Formula, Symmetry, System, Theory, Remark, Result
monoclinic MnZnCl2Br2, No. 12, -, GGA-PBE, -, maximum local spin moment 4.322 Bohr magnetons
HfZrS2Se2, -, "sheet, +2% biaxial strain in its plane", optB86b-vdW, -, computed electronic band gap 0.89 eV
Sr2ScSbO6, I4/m, -, MACE-MPA-0 (machine-learned potential), -, ΔHf -2.86 eV atom⁻¹
TiReS3Se, P3m1, -, GGA-PBE, doubtful: it includes the strain energy of another functional's geometry, ΔHf -0.70 eV atom⁻¹
orthorhombic Ni2BiGaO5, No. 63, -, PBE+U, -, maximum local spin moment 1.800 Bohr magnetons
orthorhombic Ag5AuSn2, No. 38, -, r2SCAN meta-GGA, -, average DOS within approximately ±0.2 eV of the Fermi level 0.253 states/eV per atom
GeSi3O8, Cmmm, "+3% biaxial strain in the (001) plane, other dimensions held", GGA-PBE, -, computed minimum direct band gap 3.159 eV
monoclinic W6C5, No. 12, -, WC, -, average DOS within approximately ±0.4 eV of the Fermi level 0.346 states/eV per atom